{"compound": "Zr8CN7", "space_group": "No. 123", "system": "neutral vacancy on the Zr sublattice (site 2 of 4), 32-site supercell", "method": "GGA-PBEsol", "near-Fermi-level density of states (DOS, window half-width ≈ 0.4 eV) [states/eV per atom]": 0.264}
{"compound": "HfTiSe4", "space_group": "P2/m", "method": "DFT-LDA", "near-Fermi-level density of states (DOS, window half-width ≈ 0.4 eV) [states/eV per atom]": 0.294}